Simulation summary

Q: What does r2SCAN give for an O atom (neighbours Ga at 1.89 Å (which has 4 O), Ga at 1.90 Å (4 O), Ga at 1.97 Å (4 O); 3.83 Å from the defect) at an O vacancy (charge +2; the missing O was bonded to 2 In and 1 Ga; nearest metals In at 2.5 Å, Ga at 3.0 Å, In at 3.0 Å, Zn at 3.1 Å and In at 3.3 Å) in a-InGaZnO4 at a low density of 5.53 g/cm³ (remark: such values missed their lab check; a learned potential made the glass)?
A: The C_Q (e²qQ/h) of ¹⁷O is 5.87 MHz and the EFG tensor asymmetry is 0.09.